Computed values

GLLB-SC predicts that AuBr2Na (No. 166) (remark: doubtful) has a directionally averaged hole effective mass (harmonic mean) of 1.103 m_e. DFT (PBEsol) gives WMo2Si6 (C222) (-0.8% uniaxial strain along [010]) a longest Mo–neighbour distance in the first coordination sphere of 2.665 Å and an average strain perpendicular to the loading direction of 0.154 %. PET-OMat-S (machine-learned potential) predicts that tetragonal perovskite monostrontium ruthenate (No. 140) (P = 5 GPa) has an enthalpy difference with respect to the Cmcm structure of -28.12 meV/atom. SevenNet-0 (machine-learned potential) gives MnSnW (No. 194) a minimum optical phonon frequency ω_min at the Γ point (imaginary modes negative) of -105.4 cm^-1. DFT (PBE) predicts that CrSi3Tb2 (No. 194) has a formation enthalpy of -0.52 eV atom⁻¹. DFT-LDA gives PbSi4 (No. 119) (remark: doubtful: it includes the strain energy of another functional's geometry) a formation enthalpy of 0.27 eV atom⁻¹. DFT (PBEsol) predicts that TiCoSi (P-62m) (-0.75% uniaxial strain along [0001]) has a DOS near E_F (about ±0.2 eV) of 0.752 states/eV per atom, an E_strain of 0.663 meV/atom and an applied uniaxial stress (σ > 0 for tension) of -1.627 GPa. GFN1-xTB (tight binding) gives MoSe8W3 (No. 187) (+1% [11-20] uniaxial strain) a theoretical band gap of 1.05 eV. GFN1-xTB (tight binding) predicts that BIn3N4 (No. 156) has a minimum optical phonon frequency ω_min at the Γ point (imaginary modes negative) of -324.9 cm^-1. DFT (PBE) gives Sc5In2N7 (I4/mmm) (+1.5% uniaxial strain along [001]) an average strain perpendicular to the loading direction of -0.362 %. DFT-LDA predicts that D022 tantalum trialuminide (No. 139) (remark: doubtful: differences from other cells or methods may come from unequal k-meshes, smearings or other settings) has a minimum optical phonon frequency ω_min at the Γ point (imaginary modes negative) of 162.7 cm^-1. HSE06 hybrid DFT predicts that Pb2ZrTiO6 (R3m) has a theoretical direct band gap of 4.220 eV. PET-OMAD-S (machine-learned potential) predicts that Y3Sc2InN6 (P3m1) has a minimum optical phonon frequency ω_min at the Γ point (imaginary modes negative) of 74.19 cm^-1. MACE-MPA-0 (machine-learned potential) predicts that GeSi3Ti3Zr (No. 6) has a bulk elastic modulus of 145 GPa. r2SCAN meta-GGA predicts that a sheet of ZrPtSSe3 has a directionally averaged hole effective mass (harmonic mean) of 0.352 m_e. DFT (PBE) gives AsEuFe2P (No. 107) (-2.4% [100] uniaxial strain) a highest spin magnetic moment among all atomic sites of 6.497 Bohr magnetons, an E_strain of 4.844 meV/atom and an applied uniaxial stress (σ > 0 for tension) of -3.945 GPa. DFT (PBE) predicts that Ru4Ta3Ti (No. 65) has a DOS near E_F (about ±0.2 eV) of 0.946 states/eV per atom. r2SCAN meta-GGA gives Mg3SeTe2 (No. 156) a formation enthalpy of -1.17 eV atom⁻¹. DFT (PBE) predicts that Zn4AlVO8 (P2/m) has an a-axis length of 5.244 Å, a unit-cell edge length b of 2.981 Å, a cell length c of 9.427 Å, a crystal density of 5.281 g/cc, an average nearest-neighbor distance of 1.905 Å and a conventional-cell β of 94.21 degrees. HSE06@PBE predicts that BaHf2O6Sr (No. 123) has a theoretical band gap of 5.40 eV. DFT (PBEsol) predicts that Ge2N4Si (No. 122) (-1% (001) biaxial strain) has a static k value of 11.1. rev-vdW-DF2 gives Mo3Te8W (No. 44) (+3% (010) biaxial strain) a theoretical direct band gap of 0.774 eV. DFT (PBE) gives C5WZr4 (No. 166) a DOS near E_F (about ±0.2 eV) of 0.236 states/eV per atom. r2SCAN meta-GGA gives As3In5N2 (No. 160) (-0.8% [0001] uniaxial strain) an atomic volume of 22.8 A^3/atom.